First-principles data

interstitial O near the interface of amorphous SiO2 on amorphous InGaZnO4 (model 2), 4.0 Å into the amorphous InGaZnO4 from interface 2, bonded to 2 In + 1 Zn at charge +1, bonded to 2 In + 1 Zn at charge -2 by HSE06 (remark: one site in one model; the defect moves or rebonds away from this site; this method missed its lab check) → E<sub>t</sub> − E<sub>v</sub> (+1/0), a-InGaZnO<sub>4</sub> 1.19 eV, E<sub>C</sub> − E<sub>t</sub> (+1/0, a-InGaZnO<sub>4</sub>) 1.44 eV, E<sub>t</sub> − E<sub>v</sub> (+1/0), a-SiO<sub>2</sub> 1.92 eV, E<sub>C</sub> − E<sub>t</sub> (+1/0, a-SiO<sub>2</sub>) 5.55 eV
N_O near the a-Al<sub>2</sub>O<sub>3</sub>/a-InGaZnO<sub>4</sub> interface, at a depth of 1.4 Å in amorphous Al<sub>2</sub>O<sub>3</sub> from interface 2, 3-fold coordinated by Al by HSE06 (remark: one site in one model; a metastable level; the glass itself may hold the carrier; this method missed its lab check) → E<sub>t</sub> − E<sub>v</sub> (+1/0), a-InGaZnO<sub>4</sub> 0.82 eV, E<sub>C</sub> − E<sub>t</sub> (+1/0, a-InGaZnO<sub>4</sub>) 1.80 eV, E<sub>t</sub> − E<sub>v</sub> (+1/0), a-Al<sub>2</sub>O<sub>3</sub> 0.64 eV, E<sub>C</sub> − E<sub>t</sub> (+1/0, a-Al<sub>2</sub>O<sub>3</sub>) 4.80 eV